Calculated properties

At the r2SCAN+rVV10, averaged at 300 K level, BaLiAs (P-6m2, No. 187) shows an average effective mass of holes of 0.28 m₀.